formula  symmetry  system  functional  remark  result
Ba2ScO3Cl  P4/nmm  -  DD-RSH-CAM  -  calculated bandgap energy 6.4 eV
La2Sc  Cmcm  -  LDA  -  near-Fermi-level density of states (DOS, window half-width ≈ 0.4 eV) 1.615 states/eV per atom
Mg2Cd2Zn2SeS5  P1  -  HSE06  -  longitudinal acoustic velocity (polycrystalline average) 4.905 km/s; polycrystalline transverse sound velocity 2.442 km/s; θ_D from elastic constants 286.2 K
Cd2MgS2Te  P3m1  -  PBEsol+D3  -  formation enthalpy -0.7 eV/atom
RbCrTeS  Cm  -  PET-OMat-S (machine-learned potential)  -  polycrystalline transverse sound velocity 2.032 km/s; θ_D from elastic constants 225.4 K
ScRh2NiB  P4/mmm  +3% biaxial strain in the (110) plane  TPSS  -  near-Fermi-level density of states (DOS, window half-width ≈ 0.2 eV) 0.067 states/eV per atom
Mg2AuZn3  R-3m  -  HSE06  -  wavenumber of the lowest-lying optical phonon at the Brillouin zone centre (negative if imaginary) 48.96 cm^-1
LuGaAl2S6  R3m  -  r2SCAN+D3(BJ)-ATM  -  electron effective mass 0.30 m₀
Ir2PdGa3  P4/mmm  -  PET-OMAD-S (machine-learned potential)  -  average volume per atom 14 Å³ per atom
KLi2Bi  Pmmn  -  HSE06  -  density 3.742 g/cc; mean NN distance 3.025 Å; unit-cell edge length a 4.856 Å; lattice parameter b 7.185 Å; length of lattice vector c 6.664 Å; average nearest-neighbor distance around Bi (CN = 6) 2.860 Å
NaPd3B  P6/mmm  -  HSE06  -  wavenumber of the lowest-lying optical phonon at the Brillouin zone centre (negative if imaginary) 79.86 cm^-1
Nb4B2SnTe  P-6m2  -  MACE-MPA-0 (machine-learned potential)  without LO-TO splitting  top zone-centre optical mode 475 cm^-1